DFT results

GW (G0W0 from r2SCAN) run on Sc2InN3 in P-3m1, trigonal, uniaxial strain ∥ [0001]: -0.5% finished: calculated minimum vertical band gap = 3.340 eV
PBEsol run on Li4Sn2Se3STe2 in P1 (remark: doubtful) finished: electron effective mass = 0.51 mₑ